1. SrAuP [P-6m2], Ba substituting for Sr (site 1 of 2), 1 in 12: r²SCAN+SOC average DOS within approximately ±0.4 eV of the Fermi level 0.160 states/eV per atom